TPSS run on zinc indium selenide (space group Fd3̄m) (remark: doubtful: it includes the strain energy of another functional's geometry) finished: energy relative to the Aem2 structure = 16.99 meV/atom